crystal  space group  case  functional  result
orthorhombic copper cadmium aluminum telluride CuCdAlTe₃  C222₁  temperature: 300  r²SCAN  κL along the highest-κ direction at 300 K (r2SCAN, BTE) 4.94 W/(m K); average lattice thermal conductivity κL at 300 K without isotope scattering (Boltzmann transport equation, r2SCAN) 4.42 W/(m K); four-phonon scattering fraction for heat-carrying modes at 300 K from the Boltzmann transport equation with r2SCAN 16.0 %; MFP below which phonons contribute 50% of κ_lat at 300 K (r²SCAN, BTE) 119.6 nm; BTE-calculated LTC along the a axis at 300 K using r2SCAN 4.82 W/(m K); b-axis lattice thermal conductivity at 300 K from the Boltzmann transport equation with r2SCAN 3.34 W/(m K)
monoclinic hafnium titanium nitride HfTi₂N  C2/m  -  r²SCAN  average volume per atom 15 Å^3/atom
orthorhombic CuPtSbS₃  P2₁2₁2₁  -  r²SCAN  r2SCAN electron-phonon coupling constant λ at a doping of 0.1 holes per atom 0.49; ω_log (r2SCAN, 0.1 holes/atom) 12.0 meV; superconducting critical temperature Tc at a hole doping of 0.1 per atom (anisotropic theory, r2SCAN) 1.4 K; r2SCAN superconducting transition temperature at a doping of 0.1 holes per atom 1.2 K
orthorhombic ordered Cd₀.₂₅Zn₀.₇₅Se  Pmn2₁  -  AMSET without the carriers' screening of phonons (r2SCAN's bands fitted to HSE06's, with spin-orbit coupling)  fraction of hole scattering due to polar phonons in the pure crystal at 600 K 97 %; AMSET peak σS² along the most favorable axis divided by σS² along the least favorable axis at equal p-type doping and 600 K 1.0; maximum p-type power factor along the best axis at 600 K from AMSET 7.1 μW/(cm K²); electrical conductivity σ computed with AMSET for 10¹⁹ cm⁻³ hole doping at 600 K 14 S/cm; AMSET carrier mobility at a p-type doping level of 10¹⁹ cm⁻³ and T = 600 K 8 cm2/V·s
trigonal calcium magnesium nitride CaMg₂N₂  P3̄m1  gap: HSE06, wavelength: 405, thickness: 500  r2SCAN with independent particles and HSE06's gap, at 405 nm  refractive index at 405 nm (for photon energies below the direct gap) 2.49; Δn at 405 nm (for hν < direct Eg) 0.133
rhombohedral strontium hafnium oxide Sr₂Hf₇O₁₆  R3̄  -  r2SCAN0  computed VBM–CBM gap 7.3 eV
tetragonal silver manganese tin sulfide Ag₂MnSnS₄  I4̄  -  r²SCAN  enthalpy of formation -0.5 eV atom⁻¹
tetragonal Mg₂Pd₃Au intermetallic  P4/mmm  -  r2SCAN, from the Fermi surface  mean plasma energy ħω_p 5.35 eV